First-principles data

Q: What does PBEsol give for a cluster of 2 Re atoms on adsorbate-free Si(100) in the p(2×2) buckled-dimer reconstruction (lowest form found, including any reaction with the surface) (remark: the same calculation in r2SCAN+rVV10 missed its lab check; an atom lies within the surface; the lowest form lies wholly beneath the top layer; it reacts with the surface, and a lower structure may well be missing)?
A: The energy per atom to break the cluster up completely into isolated adatoms on the surface is -1.06 eV, the E_f/atom, referenced to the bulk metal is 0.88 eV and the Eb/n relative to isolated gas-phase atoms (positive = bound) is 7.91 eV.